First-principles data

Crystal & Symmetry & System & Functional & Result \\
\hline
Mg$_{3}$ZnCd$_{2}$S$_{3}$Se$_{3}$ & Cm & uniaxial strain ∥ [010]: +3%, transverse dimensions constant & GLLB-SC & conduction-band effective mass 0.21 m_0 \\
Cd₄SSe₂Te & No. 156 & -1.5% biaxial strain parallel to (0001) & PET-MAD-S 1.6 (machine-learned potential) & cell volume per atom 28.9 Å³/atom \\